Computed values

bare (110) face of GaAs, C atom (bonded to 3 F and C; C-F 1.34 to 1.35 Å, C-C 1.53 Å) of intact adsorbed hexafluoroacetylacetone (enol), θ = 0.74 nm⁻²; r²SCAN ΔSCF on r²SCAN+rVV10 geometries (remark: its lab check passed, but had no case like this); BE(C 1s) relative to E_vac of the surface prior to adsorption (single-line experimental calibration) 296.57 eV
amorphous porous organosilicate (SiCOH) with a 2:3 molar ratio of methyl groups to silicon (Si27C18O45H54 structural model), reaction Si-CH3 + CH3OH → Si-OCH3 + CH4 of one molecule with one Si-CH3 bond, scission of a representative 1.84 Å bond, with 3 O and 1 C around the attacked silicon and 3 H and 1 Si around the leaving carbon, whose other bonds lie 109°, 111° and 112° from it; r²SCAN+rVV10 (remark: this method missed its lab check on reaction energies; the glass is a bond-switching model); ΔGr (byproduct removed to the gas phase, T = 25 °C, pi = 1 bar for every gas) -1.19 eV; ΔGr (byproduct removed to the gas phase, T = 400 °C, pi = 1 bar for every gas) -1.10 eV; ΔGr (byproduct removed to the gas phase, T = 900 °C, pi = 1 bar for every gas) -0.98 eV
clean InP(110) surface, reaction GaCl3(g) → GaCl2* + Cl* (dissociative adsorption; GaCl2 goes to the P atom and Cl to the In atom) at two bonded surface atoms (bare In and bare P), 1.47 nm² slab cell; r²SCAN+rVV10; d(Ga-P) of the new bond, product 2.23 angstrom; d(Cl-In) of the new bond, product 2.38 angstrom
the reaction H2* + F* → HF* + H* on Al/Rh-terminated RhAl(110) precovered with 9.9 F per nm², 1.01 nm² cell; harmonic transition-state theory on RPBE//rev-vdW-DF2 (remark: the surface itself rearranges; the layer rearranges into a lower form than its reference; the layer has a lower arrangement that the search missed; the barrier may be too high, as the path starts above the reactants' lowest state; the search may have missed a lower arrangement of the layer; may include a further rebuilding of the surface; only an estimate, as no saddle converged); lg(k_rev/s⁻¹) at 300 °C, site-normalised, unit coverages 5.9
the reaction NH3* → NH2* + H* on Rh(211) precovered with 1.7 (EtCp) per nm², 1.78 nm² cell; rev-vdW-DF2; transition-state N–H bond length for the bond being broken 1.40 angstrom; magnitude of the imaginary frequency at the transition state in the rigid-slab approximation 1240 cm-1; net charge on the adsorbate at the saddle point (Bader partitioning) -0.10 e; E_ZPE(TS) − E_ZPE(IS) -0.20 eV
hydroxyl-covered monoclinic HfO2(001) with a bridging OH density of 7.6 × 10¹⁴ cm⁻², Hf atom (in C4H12HfN2; bonded to 2 N, and to 3 O of the surface) of the adsorbed product of the step O-H* + O-Hf(NMe2)3* → (O)2Hf(NMe2)2* + HNMe2 (earlier: Hf(NMe2)4 binds at O-H and loses NMe2 as HNMe2), θ = 0.95 nm⁻²; PBEsol ΔSCF on r²SCAN+rVV10 geometries (remark: its lab check passed, but had no case like this; its calibration, in a metal, may not carry over; the product may have lower forms; less sure for a transition metal in a compound); BE(Hf 4f7/2) relative to E_vac of the surface prior to adsorption (single-line experimental calibration) 20.56 eV
cubic ZnS (F-43m) with Cl on 6.25% of the S sites (1.6×10²¹ cm⁻³), periodic array of neutral dopants, at the undoped r2SCAN lattice, no spin-orbit coupling; LAK on r²SCAN geometries (remark: the same calculation in HSE06 missed its lab check; the mass is rough, as the band is strongly mixed; the sampled k-points may miss some valleys); electron optical mass 0.508 m0; ħω_p 2.08 eV
H/Si(110) (H-capped everywhere but the reacting site), band of the antisymmetric deformation of SiH3 bonded to Si (2 modes per cell) at the reacting site after the step Si2H6(g) → Si2H5* + H* (at two bonded surface atoms (bare Si and bare Ge)), lateral cell size 1.3 nm²; r²SCAN+rVV10 (remark: the product may have lower forms); intensity-weighted band centre (harmonic) 945 cm-1; harmonic frequency of the deuterated isotopologue (D replacing H) 677 cm-1
bare Mo(110), band of the symmetric Mo-O stretch of O bonded to C and two Mo (2 modes per cell) at the reacting site after the step Ru(dmbd)(CO)3 → Ru(dmbd)(CO)2* + CO* (dmbd = 2,3-dimethylbutadiene), 1.1 nm² cell; DFT-PBEsol (remark: the product may have lower forms); d_avg of the bonds involved in the stretching mode 2.170 angstrom
a-GaZnO (Ga:Zn = 1:2), Zn atom (neighbours O at 1.93, 2.06, 2.09 and 2.14 Å; nearest metal Zn at 2.76 Å; 2.09 Å from the defect) at an O vacancy holding one H (charge 0; as H on metal; the missing O was bonded to 2 Ga and 1 Zn; nearest metals Ga at 1.7 Å, Ga at 2.0 Å, Zn at 2.1 Å, Zn at 2.5 Å and Zn at 3.4 Å); DFT-r2SCAN (remark: a learned potential made the glass; this form is never the stable one in HSE06); spin-up minus spin-down s-electron count in the atomic PAW sphere 0.023 electrons; α minus β p-electron population in the atom's PAW sphere 0.030 electrons; d spin density integrated over the atom's PAW sphere 0.017 electrons
a-InGaZnO (In:Ga:Zn = 5:1:6), In atom (with a share of the trapped electrons; neighbours O at 2.07, 2.12, 2.14 and 2.16 Å; nearest metal In at 3.02 Å; 1.91 Å from the defect) at an O vacancy (charge 0; the missing O was bonded to 2 In and 2 Zn; nearest metals In at 1.8 Å, In at 1.9 Å, Zn at 2.0 Å, Zn at 2.6 Å and Ga at 3.7 Å); HSE06 on r²SCAN geometries (remark: such values missed their lab check, which had only other elements; a learned potential made the glass); ¹¹⁵In NMR quadrupolar coupling parameter C_Q 93 MHz; quadrupolar asymmetry 0.77
aqueous-phase complex formation equilibrium [Ce(H2O)8]³⁺ + NCS⁻ ⇄ [Ce(NCS)(H2O)7]²⁺ + H2O, ligand, in any protonation state: thiocyanate; ωB97M-V/SMD//B3LYP-D4 with no outer waters (remark: this method missed its lab check; the method's mean absolute error on like measurements is 9.3 log units); log10 K_assoc at T = 25 °C 3.2; standard Gibbs free energy change for the reaction at 25 °C -18.4 kJ mol⁻¹